cubic Mo(110)/cubic NiSi₂(110) junction
functional: r²SCAN+rVV10
work of separation: 4.37 J/m²
shortest distance across: 2.55 Å
contact potential: 0.0521 eV